Within mBEEF, the Bi_Y defect in pyrochlore V₂Y₂O₇ (on 1 of 8 sublattice sites) is found to have a mean density of states in a window of roughly ±0.4 eV centred on E_F of 0.165 states/eV per atom, a spin polarisation in the vicinity of the Fermi level of 99.88 %, a cell spin magnetic moment of 8 μ_B and a max. atomic spin moment m_s of 1.121 μ_B.
Within HISS, SnTi₃ in Pm-3m, no. 221 is found to have a mean density of states in a window of roughly ±0.4 eV centred on E_F of 0.771 states/eV per atom.